First-principles data

We ran DD-RSH-CAM on AsAuCs2 (Cmcm) (+1.5% biaxial strain in the (001) plane) and found that its theoretical minimum direct band gap is 1.946 eV.
We ran DFT (LDA) on Al2AsGaIn2Sb4 (Imm2) (remark: doubtful: the gap is so narrow that the bands may be crossed or inverted) and found that its theoretical minimum direct band gap is 0.122 eV.
When AlIrLiTa (F-43m) (at 12 GPa) is calculated with rSCAN, the theoretical minimum direct band gap is 1.307 eV.
When Al3AsP2 (I-4m2) (+1.5% biaxial strain in the (001) plane) is calculated with hybrid DFT (HSE06), the theoretical minimum direct band gap is 2.574 eV, the strain energy per atom is 3.772 meV/atom and the avg. in-plane stress (+ = tension) is 1.912 GPa.
We ran DD-r2SCANH on Ag2LiS4Sb (I-4) (+1% uniaxial strain along [110], other dimensions held) and found that its theoretical minimum direct band gap is 2.307 eV.
We ran hybrid DFT (HSE06) on Ge2HfO8Zr (Cm) (at 10 GPa) and found that its theoretical minimum direct band gap is 6.013 eV.
We ran hybrid DFT (HSE06) on BaGaInS4 (P4/nbm) (on the lattice of SrGaInS4) and found that its theoretical minimum direct band gap is 3.742 eV.
When O4Sc2Sr (Cmcm) is calculated with hybrid DFT (HSE06), the theoretical minimum direct band gap is 4.573 eV.
When S2Si (P3_221) (at 3 GPa) is calculated with r2SCAN-L, the theoretical minimum direct band gap is 2.639 eV.
We ran HISS+SOC on RbKSb2F8 (C2) and found that its theoretical minimum direct band gap is 6.325 eV.
When CuHgNaSe4Sn (I-4) (+2.4% biaxial strain in the (110) plane, other dimensions held) is calculated with SCAN0, the theoretical minimum direct band gap is 1.350 eV.
When Mg4O5Zn (I4/m) (+0.5% biaxial strain in the (100) plane) is calculated with DD-PBE0, the theoretical minimum direct band gap is 6.683 eV.
We ran DFT (LDA) on CCuNSe (P6_3mc) and found that its theoretical minimum direct band gap is 1.658 eV.
When B4N2PAs (R3m) (+1.6% uniaxial strain along [11-20]) is calculated with hybrid DFT (HSE06), the theoretical minimum direct band gap is 1.417 eV, the strain energy per atom is 2.376 meV/atom and the uniaxial stress (+ tensile, − compressive) is 5.207 GPa.
When AlHI (Immm) is calculated with M05-2X, the theoretical minimum direct band gap is 3.594 eV.
We ran MN15 on Ca3Cu2Zn2P4 (P-3m1) and found that its theoretical minimum direct band gap is 2.759 eV.